{"compound": "CaNiAsN", "space_group": "P4/nmm", "system": "(100) surface, 3.7 Å film", "method": "BEEF-vdW", "vacuum work function [eV]": 3.51}
{"compound": "Cd3Zn2SeTe4", "space_group": "Imm2", "system": "(100) surface, 8.8 Å film", "method": "MS0", "ionization potential [eV]": 5.37}
{"compound": "MgCd3Sn2O6", "space_group": "Pm", "system": "neutral Cd-on-Sn antisite (site 2 of 2), 24-atom cell, from the pure elements", "method": "LDA", "remark": "doubtful: it includes the strain energy of another functional's geometry", "energy of formation [eV]": 1.74}
{"compound": "Ag2 Ba1 Ga1 Ge1", "space_group": "P4/nmm", "method": "LDA", "average volume per atom [Å³ per atom]": 21.8}
{"compound": "Al6 Ge2 Rh1 (101̄0)", "space_group": "P6̄2m", "system": "11.6 Å film", "method": "LDA", "remark": "doubtful: it includes the strain energy of another functional's geometry", "surface energy γ [J m-2]": 0.93}
{"compound": "Ba2 Na1 O6 Ru1 (110)", "space_group": "Fm3̄m", "system": "5.8 Å film", "method": "r2SCAN+rVV10", "E_vac − E_CBM [eV]": 4.44}
{"compound": "Mg1 Se1 Te3 Zn3", "space_group": "Cm", "method": "HSEsol", "calculated width of the largest electronic gap close to EF [eV]": 1.818, "calculated E_LUMO − E_HOMO [eV]": 1.818}
{"compound": "Mo4 Se10 Ta1", "space_group": "P1", "system": "two-dimensional crystal, 1 layer", "method": "HSE06+D3(BJ)", "remark": "doubtful: it includes the strain energy of another functional's geometry", "E_form [eV per atom]": -0.60}
{"compound": "Ti5Co3Al2", "space_group": "P4/mmm", "system": "(110) surface, 8.1 Å film", "method": "vdW-DF-C09", "near-Fermi-level density of states (DOS, window half-width ≈ 0.2 eV) [states/eV per atom]": 1.112, "spin polarization P close to the Fermi level [%]": 1.96, "largest local magnetic moment (spin contribution) [μ_B]": 0.374}
{"compound": "Al5 Fe3", "space_group": "P4/mmm", "method": "PET-OMat-S (machine-learned potential)", "remark": "without LO-TO splitting", "top zone-centre optical mode [cm-1]": 433}
{"compound": "La1 Ni1 Rh1 Sb1 Sn1", "space_group": "Cmme", "system": "indium-on-antimony substitution (In_Sb), 1 in 6", "method": "HSE06", "near-Fermi-level density of states (DOS, window half-width ≈ 0.4 eV) [states/eV per atom]": 0.421}
{"compound": "Ag1 Cu1 F6 (101̄0)", "space_group": "R3̄", "system": "4.5 Å film", "method": "PBEsol", "largest local magnetic moment (spin contribution) [μ_B]": 0.000}
{"compound": "Ca2Al2O5", "space_group": "Ima2", "method": "HSE06", "calculated width of the largest electronic gap close to EF [eV]": 5.310, "calculated E_LUMO − E_HOMO [eV]": 5.310}
{"compound": "Sn3 Sr1 Ti1 (112̄0)", "space_group": "P6₃/mmc", "system": "13.8 Å film", "method": "HISS", "vacuum work function [eV]": 4.27}
{"compound": "hP12-WB2", "space_group": "P63/mmc", "system": "Bi substituting for W, 1 in 16", "method": "vdW-DF3-opt2", "remark": "doubtful: it includes the strain energy of another functional's geometry", "ΔE_sub [eV]": 7.34}
{"compound": "Co1 Ni3 Pt2 (101̄0)", "space_group": "P3̄m1", "system": "6.8 Å film", "method": "r²SCAN", "vacuum work function [eV]": 4.91}
{"compound": "Ag1 In3 S8 Sn2", "space_group": "R3m", "system": "tellurium-on-sulfur substitution (Te_S) (next to 1 Ag, 2 In and 1 Sn), 1 in 16", "method": "HSE06", "ΔE_sub [eV]": 0.63}
{"compound": "Fe1 K2 Na1 O3", "space_group": "Cmme", "system": "arsenic-on-oxygen substitution (As_O) (next to 1 Fe), 1 in 12", "method": "r²SCAN", "ΔE_sub [eV]": 4.31}
{"compound": "Cu2 Fe1 In1 Se4", "space_group": "I4̄2m", "system": "silver-on-copper substitution (Ag_Cu), 1 in 8", "method": "PBEsol", "near-Fermi-level density of states (DOS, window half-width ≈ 0.4 eV) [states/eV per atom]": 0.502, "spin polarization P close to the Fermi level [%]": -14.96, "net μ_spin per cell [μ_B]": 16, "largest local magnetic moment (spin contribution) [μ_B]": 3.125}
{"compound": "Cu2ZrSSeTe", "space_group": "P-1", "system": "Bi substituting for Te, 1 in 4", "method": "r²SCAN", "lattice parameter along the a axis [Å]": 3.914, "b [Å]": 7.235, "lattice constant c [Å]": 10.09, "doped-site bond distance d_avg, averaged over the 3 nearest neighbours [Å]": 2.683, "relative variation of the volume per atom [%]": 0.189}
{"compound": "Ti3Hf2C2N3", "space_group": "R-3m", "method": "r²SCAN", "lattice parameter along the a axis [Å]": 3.118, "lattice constant c [Å]": 37.99}
{"compound": "titanium ditelluride (TiTe₂)", "space_group": "P6₃mc", "method": "HSE12s+SOC", "near-Fermi-level density of states (DOS, window half-width ≈ 0.2 eV) [states/eV per atom]": 0.314}
{"compound": "Ca2Mg3Ga", "space_group": "R-3m", "system": "neutral Ga-on-Mg antisite, 24-atom cell, from the pure elements", "method": "HSE06", "remark": "doubtful: it includes the strain energy of another functional's geometry", "energy of formation [eV]": -0.69}
{"compound": "Ca2 Li1 N1 Se1", "space_group": "P4/mmm", "system": "carbon-on-nitrogen substitution (C_N), 1 in 8", "method": "r2SCAN+rVV10", "net μ_spin per cell [μ_B]": 1, "largest local magnetic moment (spin contribution) [μ_B]": 0.527}